{"formula": "HFeSe2", "sg": "Pnnm", "case": "magnesium-on-iron substitution (MgFe), with 25% magnesium and +0.8% equibiaxial strain parallel to (001) in the ordered crystal's frame", "xc": "PW91", "total spin magnetic moment of the cell [μB]": 3.466, "max. atomic spin moment m_s [μB]": 1.101}
{"formula": "KLiTe", "sg": "P4/nmm", "case": "cobalt-on-lithium substitution (CoLi), biaxial ε_∥ = +1.5% on (001), 25% Co", "xc": "DFT-PBEsol", "total spin magnetic moment of the cell [μB]": 2, "max. atomic spin moment m_s [μB]": 1.718}
{"formula": "GeS2", "sg": "Ibam", "case": "Al substituting for Ge, under -2.4% of biaxial strain in the (001) plane, 1 in 12", "xc": "rVV10", "remark": "doubtful: the moment doesn't fit the electron count, so bands are partly filled on this k-mesh", "total spin magnetic moment of the cell [μB]": 0.833, "max. atomic spin moment m_s [μB]": 0.079}
{"formula": "SnSSe", "sg": "P2/m", "case": "phosphorus-on-selenium substitution (PSe), 1 out of 8", "xc": "r²SCAN+rVV10", "total spin magnetic moment of the cell [μB]": 1, "max. atomic spin moment m_s [μB]": 0.364}
{"formula": "β-K2SO4-type dibarium silicate", "case": "neutral barium monovacancy (VBa) (20-fold site), 28-atom host supercell", "xc": "r²SCAN+D4", "total spin magnetic moment of the cell [μB]": 1.996, "max. atomic spin moment m_s [μB]": 0.498}
{"formula": "perovskite KNiF3", "sg": "Pm-3m", "case": "neutral Ni vacancy, 40-atom cell", "xc": "r²SCAN+rVV10", "total spin magnetic moment of the cell [μB]": 0.000, "max. atomic spin moment m_s [μB]": 1.684}
{"formula": "InAl2P3", "sg": "P3m1", "case": "silicon-on-aluminum substitution (SiAl) (site 2 of 2), 1 out of 8", "xc": "DFT-PBEsol", "remark": "doubtful: the moment doesn't fit the electron count, so bands are partly filled on this k-mesh", "total spin magnetic moment of the cell [μB]": 0.547, "max. atomic spin moment m_s [μB]": 0.060}
{"formula": "W3MoS2Se6", "sg": "P3m1", "case": "iodine-on-sulfur substitution (IS) (next to 3 Mo), 1 out of 6", "xc": "PBE+D3(BJ)", "remark": "doubtful", "total spin magnetic moment of the cell [μB]": 0.254, "max. atomic spin moment m_s [μB]": 0.064}
{"formula": "Na2SiO3 (disodium metasilicate)", "sg": "Cmc21", "case": "neutral sodium monovacancy (VNa), 36-atom host supercell", "xc": "DFT-PBEsol", "remark": "doubtful", "total spin magnetic moment of the cell [μB]": 1}
{"formula": "Li2ClBr", "sg": "P3m1", "case": "neutral lithium monovacancy (VLi) (next to 1 Br and 3 Cl), 36-atom host supercell", "xc": "DFT-PBEsol", "remark": "doubtful: the moment doesn't fit the electron count, so bands are partly filled on this k-mesh", "total spin magnetic moment of the cell [μB]": 0.854, "max. atomic spin moment m_s [μB]": 0.151}
{"formula": "InAl2BP4", "sg": "P3m1", "case": "neutral aluminum monovacancy (VAl) (site 1 of 2), 32-atom host supercell", "xc": "DFT-HSE06", "remark": "doubtful", "total spin magnetic moment of the cell [μB]": 0.500, "max. atomic spin moment m_s [μB]": 0.092}
{"formula": "SnSi7C8", "sg": "Pm", "case": "neutral native carbon interstitial (C_i), 32-atom host supercell", "xc": "DFT-PBE", "remark": "doubtful: the moment doesn't fit the electron count, so bands are partly filled on this k-mesh", "total spin magnetic moment of the cell [μB]": 1, "max. atomic spin moment m_s [μB]": 0.159}
{"formula": "rutile-type silicon dioxide", "case": "nitrogen-on-oxygen substitution (NO), 1 out of 16", "xc": "WC", "total spin magnetic moment of the cell [μB]": 1, "max. atomic spin moment m_s [μB]": 0.750}
{"formula": "TiO2-II", "sg": "Pbcn", "case": "N substituting for O, 1 in 16", "xc": "DFT-PBE", "total spin magnetic moment of the cell [μB]": 0.998, "max. atomic spin moment m_s [μB]": 0.503}
{"formula": "SnSi2N4", "sg": "P21/m", "case": "boron-on-silicon substitution (BSi) (site 2 of 2), 1 out of 8", "xc": "DFT-r2SCAN", "total spin magnetic moment of the cell [μB]": 1, "max. atomic spin moment m_s [μB]": 0.264}
{"formula": "Al5BP6", "sg": "Cm", "case": "neutral H interstitial, 36-atom cell", "xc": "PBE+D3(BJ)", "total spin magnetic moment of the cell [μB]": 1, "max. atomic spin moment m_s [μB]": 0.694}